Calculated properties

- amorphous In-Ga-Zn-O (In:Ga:Zn = 5:1:3), O atom (bonded to 1 In and 3 Zn; 3.36 Å from the defect) at interstitial H (charge -1; as H on metal; nearest metals Zn at 1.7 Å, Zn at 1.9 Å, In at 2.3 Å, Ga at 2.4 Å and Zn at 3.1 Å): LAK on r²SCAN geometries (remark: such values missed their lab check; a learned potential made the glass; usually not the lowest form at this charge) nuclear quadrupole coupling constant C_Q of ¹⁷O 3.57 MHz
- amorphous In-Ga-Zn oxide (In:Ga:Zn = 10:1:1), O atom (bonded to 2 In and 1 Ga at 1.92 to 2.13 Å), defect-free, quenched sample 6: HSE06 on r²SCAN geometries (remark: such values missed their lab check; a learned potential made the glass; the sign means little, as η is near 1) nuclear quadrupole coupling constant C_Q of ¹⁷O 4.65 MHz
- exchange reaction WBr5(g) + AlI3(g) → WBr4I(g) + AlBrI2(g): collision-limit rate theory on r²SCAN-D4//ωB97X-D3(BJ) (remark: not checked against measurements; no saddle was found, and the real rate may be far lower; strong spin-orbit coupling is left out) log10 k_∞ at 100 °C (upper limit, k_∞ in cm³ molecule⁻¹ s⁻¹) -9.9, log10 k_∞ at 200 °C (upper limit, k_∞ in cm³ molecule⁻¹ s⁻¹) -9.8, log10 k_∞ at 300 °C (upper limit, k_∞ in cm³ molecule⁻¹ s⁻¹) -9.8, log10 k_∞ at 400 °C (upper limit, k_∞ in cm³ molecule⁻¹ s⁻¹) -9.7
- the aqueous conversion of [Hf(C3H6NO3)(OH)3(H2O)] (octahedral, singlet, ligand bound by 1 alcohol O and 1 carboxyl O, protonated at amine N) to [Hf(C3H5NO3)(OH)2(H2O)2] (capped octahedral, singlet, ligand bound by 1 alcohol O, 1 amine N and 1 carboxyl O), balanced by liquid water; ligand, in any protonation state: L-serinate: ωB97M-V/SMD//B3LYP-D4 with 12 explicit outer waters and a learned potential's vibrations (remark: not checked against measurements; unsure by about 10 kJ/mol) standard Gibbs free energy change at 25 °C 5.0 kJ mol⁻¹